Formula  Space group  System  Functional  Remark  Result
Al2O3(1-102) (α phase, clean surface)  -  ordered monolayer of the amine C18H39N (R-NH2 → RNH2*, R = octadecyl), 2.74 molecules per square nanometre, with 2 in the computational cell  rev-vdW-DF2  this kind of calculation missed its lab check; such changes were mostly too negative  change in work function on coating (the step in the vacuum level, with no band bending) -1.83 eV
an extra Sb atom in organosilicate glass (SiCOH) with one methyl group to three Si  -  charge -1, Fermi level at mid-gap, mean over cells' lowest sites  DD-PBE0 on r2SCAN geometries  not checked against measurements; the glass is a bond-switching model  solution energy (against a free Sb atom) 2.23 eV
Ga-substituted polar orthorhombic Hf0.5Zr0.5O2 with Ga on 12.5% of cation sites and 3.12% of the O sites vacant to compensate it  -  (001) film, in-plane biaxial strain 0%, a single quasi-random Hf14Zr14Ga4O62 configuration, best (lowest) unconstrained path found for reversing P in 32 f.u.  DFT-PBEsol  not checked against measurements  switching barrier 62.2 meV per formula unit
amorphous gallium zinc oxide with an atomic Ga:Zn ratio of 2:1  -  Zn atom (neighbours O at 1.87, 1.89 and 1.91 Å; nearest metal Ga at 2.91 Å; 3.47 Å from the defect) at an O vacancy (charge +2; the missing O was bonded to 3 Ga; nearest metals Ga at 1.9 Å, Ga at 1.9 Å, Ga at 2.1 Å, Ga at 3.2 Å and Zn at 3.5 Å)  HSE06 ΔSCF on r2SCAN geometries  not checked against measurements; a learned potential made the glass; includes a lasting rearrangement of the glass; without the cell's charged background, about 0.2 eV higher per unit of positive charge  core-level Zn 2p binding-energy shift (relative to its element's mean in the defect-free film) 0.72 eV
amorphous multicomponent oxide with In, Ga and Zn cations in a mole ratio of 3:2:1  -  Ga atom (bonded to 5 O; to 4 O without the defect; 3.94 Å from the defect) at an O vacancy (charge +2; the missing O was bonded to 3 In and 1 Ga; nearest metals In at 2.3 Å, In at 2.4 Å, Ga at 2.4 Å, In at 2.5 Å and Ga at 3.7 Å)  DFT-r2SCAN  not checked against measurements; a learned potential made the glass; without the cell's charged background, about 0.2 eV higher per unit of positive charge; with the core hole its sign may differ  initial-state Ga 1s binding-energy shift (relative to its element's mean in the defect-free film) -0.37 eV; initial-state Ga 1s binding-energy shift (relative to the same atom without the defect) -0.19 eV
Ru(10-10) with a terrace F density of 1.1 per nm²  -  etch step *RuF4 + *F → RuF5(g) (the Ru is an adatom, and takes F from the terrace), simulation cell with a 0.92 nm² cross-section parallel to the surface  r2SCAN+rVV10  not checked against measurements; its electronic state is in doubt; other bonds change too; r2SCAN+rVV10's magnetism here may be an artefact  activation barrier (from the start of the path) 1.07 eV; reverse barrier (from the adsorbed products) 0.95 eV
antipolar orthorhombic (Pbca) HfO2 co-doped with 12.5 cat.% Al and 6.25 cat.% Mo  -  stress-free, Hf26Al4Mo2O64 SQS supercell, one configuration  HSE06 on r2SCAN+rVV10 geometries  not checked against measurements  energy relative to the polar Pca21 phase 40.9 meV per formula unit
CH3C(CH3)NH(a) → CH3C(CH3)N(a) + H(a) on the Al-terminated (10-11) face of Ni2Al3  -  -  RPBE//rev-vdW-DF2  not checked against measurements  reaction energy (each species adsorbed separately) 0.01 eV
the aqueous cleavage of the Ge-Si bond of GeH(OH)2-SiH3 (a cluster model of SiGe) by HF2⁻ with NH4⁺  -  3 further explicit waters, etchant at 1 mol/L, its parts already together, associative path  ωB97M-V/C-PCM//B3LYP-D4  this method missed its lab check; the change with temperature is unreliable; ωB97M-V's barriers for Ge and SiGe are far above those from measured etch rates  log10 of the Eyring rate per bond in s⁻¹ (80 °C, 1 mol/L of preassociated etchant) -11.3
intermediate complex in the ligand exchange TaBr5 + BCl3 → TaBr4Cl + BBrCl2 in the gas phase  -  2S+1 = 1, both reactant-side and product-side bonds present  r2SCAN-D4//ωB97X-D3(BJ)  not checked against measurements  enthalpy at 298 K relative to the separated reactants 8.8 kJ/mol
GeS2 in the amorphous state  -  reaction Ge-S + NH3 → Ge-NH2 + H-S of one molecule with one Ge-S bond, transition state for attack on a representative 2.22 Å Ge–S bond, attacked Ge coordinated by 4 S, leaving S by 2 Ge at 100° to that bond  r2SCAN+rVV10  a learned potential made the glass; other bonds change too; the highest of 2 saddles  imaginary wavenumber with the rest of the glass held still 59 cm-1; distance from the attacked Ge to the leaving S 3.07 Å; distance from the attacked Ge to the molecule's N 1.97 Å; distance from the molecule's N to the transferred H 1.04 Å; distance from the leaving S to the transferred H 2.04 Å
CH2N* → HCN* + H*, Al/Cu-terminated η2-CuAl(001), axes b < c < a  -  -  RPBE//rev-vdW-DF2  -  activation barrier from the adsorbed reactant 1.38 eV
isolated Bi adatom at the A-type step (square microfacet) of Rh(111)  -  -  transition-state theory on r2SCAN+rVV10 with PBEsol's prefactor  this method missed its lab check on barriers; the slab's magnetism may be an artefact  rate per path of descending the step by a hop (25 °C) 1400 s⁻¹; rate per path of descending the step by a hop (100 °C) 88000 s⁻¹; rate per path of descending the step by a hop (250 °C) 1e+07 s⁻¹; rate per path of descending the step by a hop (400 °C) 1.4e+08 s⁻¹
clean Mo(110)  -  Cl atom (bonded to 3 Mo of the surface; one of 3 alike) of reacted SiMeCl3 (split into CH3Si (on Mo) and 3 × Cl (on Mo)), adsorbed at an areal density of 0.89/nm²  RPBE ΔSCF on r2SCAN+rVV10 geometries  not checked against measurements; other products may be lower  core-level Cl 2p3/2 binding-energy shift (relative to Cl bonded to Si in gaseous SiMeCl3, after adding the adsorbate-free surface's work function) -2.24 eV
HfZrO4  Pc  Ag on Hf's site, polar orthorhombic phase, Hf and Zr in alternate (001) planes, charge +1, spin 1, about C1 symmetry, nucleus: Ag with 5 O at 1.98 to 2.52 Å, part of the defect, 2.52 Å from the atom with the most spin  DFT-HSE06  transition-metal guests' couplings missed their lab check; a lower, rearranged state exists; the orbital term is left out, and may be large  axial ¹⁰⁷Ag hyperfine coupling b (A∥ = a + 2b) -2.81 MHz
elementary step SiH2I2* → SiH2I* + I* on the Pt-precovered (17.7 per nm²) Si-terminated PtSi(011) surface, axes b < a < c  -  1.58 nm² of surface per periodic cell  RPBE//rev-vdW-DF2  an adsorbed state may be short-lived; it may split as it lands; the saddle is mainly another motion than the bond's breaking; further bonds break past the saddle  activation barrier from the adsorbed reactant 0.14 eV
Ge(100)-(2×1) passivated with one H per dimer atom, in which 6.3 H/nm² have been swapped for Br  -  reaction H(surface) + HBr(g) → Br(surface) + H2(g), simulation cell with a 1.28 nm² cross-section parallel to the surface  RPA@PBEsol//r2SCAN+rVV10  r2SCAN+rVV10 missed its lab check on metals  mean reaction energy (from zero up to this coverage) -0.80 eV
Mg at the Σ3 (112)[1-10] symmetric tilt grain boundary in fcc Ir  -  substituting for Ir, 2.76 solute atoms per nm²  PBEsol+SOC + Landauer transport  the same calculation in r2SCAN missed its lab check on pure metals' clean boundaries; may not be converged  specific resistance added to the clean boundary's 0.215 fΩ m²; specific resistance 0.817 fΩ m²; mean electron reflection probability 60.8 %; Landauer conductance per area 0.7447 ×10¹⁵ S/m²
wet-etch step in which aqueous H2O2 breaks the Y-O bond of the Y2O3 cluster model Y(OH)F(H2O)-OY(OH)2(H2O) while keeping its own O-O bond  -  1 M etchant, 3 more waters treated explicitly, bond from the metal to the incoming group forms first  ωB97M-V/SMD//B3LYP-D4  this method missed its lab check; includes the metal's uptake of water; the metal may hold too few waters; forms with a further bridge, which can be much lower, were left out  electronic energy of the reactant complex relative to the separated reactants -155.4 kJ/mol; electronic energy of the first transition state relative to the separated reactants (Y-O forms and H transfer) -142.4 kJ/mol
S/GaN(10-10) (single adatom, bare surface)  -  -  rev-vdW-DF2  the same calculation in r2SCAN+rVV10 missed its lab check on barriers; assumes that the spin changes freely along the path  hopping diffusion barrier in the easiest direction 1.576 eV
aqueous reaction with reactants H2O2 and Ge(GeH3)(OGeH3)3 and products H2O and Ge(OGeH3)4  -  in pure water, 1 M undissociated molecules, continuum solvation only  PBE0-D3(BJ)/SMD//B3LYP-D4  checked against only a few measurements  Gibbs energy of reaction at 25 °C -352.3 kJ/mol
Ga2O3 in the amorphous state  -  O atom (bonded to 3 Ga; 3.10 Å from the defect) at an O vacancy (charge +2; the missing O was bonded to 3 Ga; nearest metals Ga at 2.0 Å, Ga at 2.2 Å, Ga at 2.6 Å, Ga at 3.1 Å and Ga at 3.4 Å)  HSE06 on r2SCAN geometries  such values missed their lab check; a learned potential made the glass  quadrupole coupling C_Q of ¹⁷O 6.11 MHz
gaseous ZnMe(iBu)  -  name: isobutyl(methyl)zinc  binary-encounter-Bethe (BEB) theory on G0W0 levels//ωB97X-D3(BJ)  this method missed its lab check  peak total electron-impact ionization cross section 18.2 Å²
second transition state for cleavage of the Al–N bond in the AlN cluster model AlCl2(H2O)-NHAl(OH)2(H2O) by HF2⁻ in water  -  3 further explicit waters, etchant at 1 mol/L, a path on which the metal first binds the new group; at this point: Al-F forms and 2 H transfers  ωB97M-V/SMD//B3LYP-D4  -  Al-N Wiberg bond order (bond to the leaving group) 0.49; intrinsic atomic orbital charge on the central Al 1.25 e; intrinsic atomic orbital charge on the leaving N -1.06 e; Al-F Wiberg bond order (forming bond) 0.12